Simulation summary

Crystal & Space group & Case & Functional & Remark & Result \\
\hline
OH-terminated amorphous SiO$_2$ (4.1 OH nm⁻²) & - & etch step (*O)3SiF + PF5(g) → (*O)2SiF2 + *OPF4 (PF5 breaking the Si-O back bond), Si site with initial bond lengths Si-F 1.58 Å and Si-O 1.60, 1.61, 1.63 Å, breaking the 1.60 Å bond, 1.45 nm² cell & r²SCAN+rVV10 & one patch of a glass that a learned potential made; one site of one small amorphous model; the reference surface relaxed to a lower form; the surface is metastable, as it has a lower form & highest occupied level of the slab (before the step, relative to vacuum) -8.31 eV; lowest unoccupied level of the slab (before the step, relative to vacuum) -2.08 eV; change in the cell's outward dipole (at the transition state, from the surface before the step) -0.09 e Å \\
HfO$_2$ & Pca2$_1$ & hydrogen–silicon complex (H$_{\mathrm{i}}$–Si$_{\mathrm{Hf}}$), charge 0, spin 1/2, about C1 symmetry, nucleus: O with 1 Si at 1.64 Å and 2 Hf at 2.12 to 2.23 Å, 1.64 Å from the atom with the most spin & DD-PBE0 on HSE06 geometries & this charge is never the stable one; the electron may be partly the host's own & isotropic ¹⁷O hyperfine coupling a -25.6 MHz; axial ¹⁷O hyperfine coupling b (A∥ = a + 2b) -5.67 MHz; quadrupole coupling eQVzz/h of ¹⁷O 3.28 MHz; net spin on the atom (in its Voronoi cell) 0.032 electrons \\